Computed values

* Ba3ZrTi2O9 [Pmm2]: DFT-r2SCAN a-axis length 4.077 Å, length of lattice vector b 12.10 Å, cell length c 4.159 Å, theoretical density 6.012 g cm⁻³, mean nearest-neighbour distance 2.124 Å, distance from oxygen to the closest atom in its first coordination shell 1.830 Å
* Fe4LuP12 [Im-3]: PET-OMat-S (machine-learned potential) min. optical phonon freq. at Γ (imag. as negative) 42.21 cm^-1
* WMoS2Se2 [P3m1], -1.2% biaxial strain in the (0001) plane: GFN1-xTB (tight binding) mean atomic volume 17.9 Å^3/atom
* CuLiAgS2 [I-4m2], P = 2 GPa: DFT-r2SCAN DOS within ~0.2 eV of E_F 0.542 states/eV per atom
* PbGe [F-43m]: DFT-PBE (remark: without LO-TO splitting) top zone-centre optical mode 172 cm^-1
* cadmium telluride, (001) in-plane biaxial strain of +0.75%: HSE06@PBE computed E_g^dir 1.298 eV [experiment: unstrained CdTe (F-43m): band gap = 1.56 eV (bulk)]
* Al4Ag2NbMo [Pmm2], (100) in-plane biaxial strain of -0.8%: DFT-PBE computed bandgap 0.00 eV
* AlGa5N6 [P3m1], +0.5% strain applied along the [11-20] axis: GFN1-xTB (tight binding) mean atomic volume 12.9 Å^3/atom
* ZrSnGe2O8 [Pmm2]: HSE06@PBE computed bandgap 2.27 eV
* Sc2SnSe4 [I-4m2]: DFT-r2SCAN E_form -1.40 eV atom⁻¹
* TaPb2ScO6 [Amm2]: DFT-PBEsol maximum distance from Sc to its first-shell neighbors 2.130 Å
* PNbC2 [P63mc]: PBE+D3(BJ) E_form 0.34 eV atom⁻¹
* GeSiSb2Cl2 [Pmm2]: PBE+D3(BJ) mean atomic volume 29.0 Å^3/atom
* ordered W0.25Mo0.75 [P4/mmm]: EAM (force field) mean atomic volume 15.8 Å^3/atom
* strontium carbonate [Pnma]: DFT-PBE hole eff. mass (directional harmonic avg.) 2.574 m0
* VZrC2 [P4/mmm]: RPBE mean atomic volume 11.3 Å^3/atom
* TaHf2TiO8 [P2]: MACE-MPA-0 (machine-learned potential) bulk elastic modulus 161 GPa
* ScP [F-43m]: DFT-PBEsol average high-frequency dielectric constant 8.450, n_∞ (orientational average) 2.907, n_e − n_o 0.000
* CuZnAlSb2 [Pmmm]: DFT (LDA) E_form 0.24 eV atom⁻¹
* ordered Cd0.5Zn0.5S [Ima2], (100) in-plane biaxial strain of -3%: DFT-r2SCAN maximum distance from S to its first-shell neighbors 2.513 Å, strain perpendicular to the (100) plane 3.020 %
* KCuH3 [I4/mcm], -1.2% uniaxial strain along [110]: PET-OMat-S+D3(BJ) (machine-learned potential) total energy per atom referenced to zero strain 0.086 meV/atom, uniaxial tensile stress (negative in compression) -0.226 GPa
* Ag4PdNiSn2 [Pm], +3% biaxial strain in the (001) plane: DFT-PBEsol maximum distance from Sn to its first-shell neighbors 3.019 Å, strain perpendicular to the (001) plane -3.607 %
* BiPtHo [P42/mmc]: DFT-PBEsol magnetic moment 1.19 Bohr magnetons per atom
* lithium niobite (LiNbO2): DFT (LDA) (remark: doubtful) average electron effective mass 1.72 m0